Computed values

We ran PBEsol on AlAg (space group C2/m, No. 12) ((100) biaxial strain, ε∥ = +1%, ε⊥ = 0) and found that its average DOS within approximately ±0.2 eV of the Fermi level is 0.377 states/eV per atom and its mean magnitude of the group velocity on the Fermi surface is 9.409 10⁵ m/s.